DFT results

r2SCAN run on Y2Pt3AlGe4 (space group P-4m2, no. 115), Si dopant on a Ge site (site 3 of 3), 1 in 16 finished: DOS within ~0.4 eV of EF = 0.253 states/eV per atom
PET-MAD-S 1.6 (machine-learned potential) run on ScTaN2(11-20) slab (space group P63/mmc, no. 194), 4.6 Å film finished: surface formation energy = 3.12 J m⁻²
r2SCAN run on Tl2CdGeS4(100) slab (space group I-42m, no. 121), 3.8 Å film finished: ionization energy = 5.87 eV
r2SCAN run on MnCo2Ga3 (space group P4/mmm, no. 123), neutral antisite Co on the Mn sublattice, 24-atom cell (remark: doubtful) finished: DOS within ~0.4 eV of EF = 0.452 states/eV per atom, spin polarisation of the electronic states near the Fermi level = -6.74 %, net spin magnetization integrated over the cell = 10.42 μB, maximum site-projected spin moment = 3.435 μB
MS0 run on CuAlGe (space group F-43m, no. 216) finished: DOS within ~0.4 eV of EF = 0.255 states/eV per atom
PBEsol run on ZrTi2V2N5 (space group I4/mmm, no. 139) finished: ΔHf = -1.55 eV atom⁻¹
OFR2 run on ZrPdSb (space group Pnma, no. 62) finished: DOS within ~0.4 eV of EF = 0.506 states/eV per atom
HSEsol run on InAl2P2As(010) slab (space group Cm, no. 8), 10.0 Å film finished: electron affinity χ = 4.27 eV
mBEEF run on CsPdBr3 (space group C2/m), (010) surface, 10.7 Å film finished: ionization energy = 6.69 eV
HSE06 run on BeZnTe2 (space group P3m1, no. 156), In dopant on a Zn site, 1 in 9 finished: computed widest gap in the density of states around EF = 1.819 eV, computed energy separation between the highest filled and lowest empty states = 0.000 eV
r2SCAN run on Co5Cu (space group P-6m2), (11-20) surface, 3.7 Å film finished: average nearest-neighbour interatomic distance = 2.346 Å, slab thickness between the outermost nuclei = 2.416 Å, shortest nearest-neighbor distance = 2.252 Å
evGW0@r2SCAN run on InGa4AlSb6 (space group P2, no. 3), neutral antisite In on the Ga sublattice (site 2 of 2), 24-atom cell finished: computed widest gap in the density of states around EF = 0.992 eV, computed energy separation between the highest filled and lowest empty states = 0.992 eV